r2SCAN+rVV10 run on Na4BaP2 (R-3m) finished: electron DOS effective mass = 0.19 mₑ, conduction-band effective DOS at 300 K = 2.1e+18 per cm³, energy difference between the first and second conduction bands = 1.32 eV, mh* = 1.1 mₑ, valence band DOS mass = 3.0 mₑ, 300 K effective density of valence-band states NV = 1.3e+20 per cm³
r2SCAN+rVV10 run on barium lanthanum sulfide Ba₄LaS₅ (I4/m, no. 87) finished: absorptive part of the interband relative permittivity at 3 eV = 0.06, absorptive part of the interband relative permittivity at 5 eV = 4.3